Calculations on Pb4Se4SnTe in R3m, no. 160 (under biaxial strain of -0.75% in the (0001) plane) with GFN1-xTB (tight binding) yield a strain energy per atom of 0.765 meV/atom and an average in-plane stress (tensile positive) of -0.634 GPa.
Calculations on GaIn3SSe3 in P3m1, no. 156 (under biaxial strain of +3% in the (0001) plane) with PBE+D3(BJ) yield a strain energy per atom of 11.66 meV/atom and an average in-plane stress (tensile positive) of 2.228 GPa.
With DFT-PBEsol, we obtain for CuPt-type As2GaIn (ε_biax = +4.5% in the (0001) plane, all other strains zero) a strain energy per atom of 40.99 meV/atom and an average in-plane stress (tensile positive) of 5.253 GPa.
Calculations on β-gallium selenide (under biaxial strain of +2.4% in the (0001) plane) with CHGNet 0.3.0+D3(BJ) (machine-learned potential) yield a strain energy per atom of 6.402 meV/atom and an average in-plane stress (tensile positive) of 1.688 GPa.
With DFT-PBEsol, we obtain for AgKO in I4/mmm, no. 139 (+4.5% shear, axes [110] and [001]) a strain energy per atom of 1.215 meV/atom and a τ of 0.397 GPa.
Calculations on BaGe2MgO8Sr2 in P-3m1, no. 164 (ε_biax = -4.5% in the (0001) plane, all other strains zero) with rigid-ion Morse (force field) yield a strain energy per atom of 41.28 meV/atom and an average in-plane stress (tensile positive) of -11.46 GPa.
Calculations on C2N2Ti3V in R3m, no. 160 (ε_biax = -4.5% in the (0001) plane, all other strains zero) with PET-MAD-S 1.6 (machine-learned potential) yield a strain energy per atom of 79.71 meV/atom and an average in-plane stress (tensile positive) of -32.52 GPa.
With GFN1-xTB (tight binding), we obtain for C5Ti8 in R-3m, no. 166 (ε_biax = +3% in the (0001) plane, all other strains zero) a strain energy per atom of 31.14 meV/atom and an average in-plane stress (tensile positive) of 12.62 GPa.